First-principles data

Within DFT-r2SCAN, an O atom (bonded to 2 In and 1 Ga; 3.93 Å from the defect) at interstitial H (charge -1; as H on metal; nearest metals Ga at 1.6 Å, Zn at 2.0 Å, Ga at 2.6 Å, Zn at 3.1 Å and In at 3.2 Å) in low-density a-InGaZnO4 (ρ = 5.53 g/cm³) (remark: such values missed their lab check; a learned potential made the glass; usually not the lowest form at this charge) is found to have a quadrupole coupling C_Q of ¹⁷O of 4.90 MHz and a field-gradient asymmetry η of 0.20.